Calculated properties

- V2ZrHfGe2 (P4mm, no. 99): HSE12 calculated band gap 0.0 eV
- Al2Ga5P3Sb4 (R3m, no. 160): PET-OMAD-S (machine-learned potential) formation energy -0.2 eV per atom
- AgPbO2 (P4/mmm, no. 123): DFT (PBEsol) formation energy -0.5 eV per atom
- Mg4SSe2Te (R3m, no. 160): r2SCAN meta-GGA (remark: without LO-TO splitting) highest zone-center phonon frequency 375 cm⁻¹
- Ba2NiLi (R3m): HSE06 hybrid DFT calculated band gap 0.0 eV
- low cristobalite (silica), uniaxial strain ∥ [001]: +1%: HSE06 hybrid DFT lattice constant a 5.072 Å, lattice constant c 7.154 Å, density 2.169 g/cm³, mean distance to the nearest neighbour 1.609 Å, shortest distance from O to its first shell of neighbours 1.609 Å, longest distance from O to its first shell of neighbours 1.609 Å [lab value: unstrained SiO2 (low cristobalite, P41212): density 2.3 g/cm³ (296 K); unstrained SiO2 (α-cristobalite, P41212): a = 4.969, c = 6.925 Å]
- AlGa3N2P2 (P3m1, no. 156), lattice fixed to that of Ga3AlN2As2: r2SCAN meta-GGA (remark: without LO-TO splitting) highest zone-center phonon frequency 581 cm⁻¹
- zincblende aluminum nitride, shear strain of +1.2% between the [001] and [110] directions: r2SCAN meta-GGA calculated band gap 3.9 eV [lab value: unstrained AlN (zinc blende, F-43m): band gap 5.34 eV (indirect)]